{"formula": "α-cristobalite SiO2(101) with 4.9 single silanols per nm²", "case": "band of the O-H stretch of weakly hydrogen-bonded OH bonded to Si (the lower in wavenumber of 2 such; one mode per cell) at the reacting site after the step O-H* + BCl3 → O-BCl2* + HCl, 1.6 nm² cell", "xc": "rev-vdW-DF2", "remark": "the product may have lower forms", "average bond length for the stretching mode [angstrom]": 0.979}